Calculated properties

Compound, Symmetry, System, Theory, Remark, Result, measured
LaYN2, Pna21, neutral N vacancy, r²SCAN, -, vacancy-induced change in total magnetic moment 1 μ_B, -
orthorhombic BaPaTaO6, Pna2_1, -, r²SCAN, -, E_f -3.51 eV per atom, -
tetragonal LiBaGaAl2N4, P4_2/m, -, r2SCAN+rVV10, -, volume 12.2 Å3/atom, -
tetragonal Rh2TiIn(213), I4/mmm, -, r²SCAN, -, γ_surf 1.83 J/m^2, -
rhombohedral CeYN2, R-3m, -, r²SCAN, the magnetic order is undecided, magnetization M 0.00 μ_B/atom, -
tetragonal SnO(SO4), P4_122, (201) face, r²SCAN, perhaps lowered by a distortion, γ_surf 0.79 J/m^2, -
AuScHf2N2, P63/mmc, (0001) surface, LDA, -, γ_surf 2.22 J/m^2, -
calcium ferrite-type magnesium aluminum oxide, Pnma, -, HSE, -, calculated band gap 7.24 eV, -
Ba2YTaO6, I4/m, -, r²SCAN, -, E_f -3.48 eV per atom, -
Nb4O5, I4/m, (130) surface, r²SCAN, -, γ_surf 0.84 J/m^2, -
monoclinic TiSi6(BH4)4F24(100), C2, -, band alignment in G0W0 (on r2SCAN's bands), -, G0W0 ionization potential 9.64 eV; electron affinity from one-shot GW 3.01 eV, -
tetragonal dizirconium silicide, I4/mcm, -, r²SCAN, -, B0 132 GPa, -
tetragonal NbPt5Si2, P4/mcc, -, r2SCAN+rVV10, -, volume 14.9 Å3/atom, -
tetragonal scheelite BVO, I4_1/a, -, r²SCAN, -, ρ 7.05 g cm⁻³; decomposition energy (negative if stable) -66 meV per atom; cohesive energy 5.15 eV per atom, "BiVO4 (pucherite, Pbcn): density 6.69 g/cm³"
orthorhombic Li3B4N4(101), Immm, -, r2SCAN+rVV10, -, workfunction 2.57 eV, -
rhombohedral Cs11TlBi4O12, R3, -, HSE, -, volume 29.1 Å3/atom, -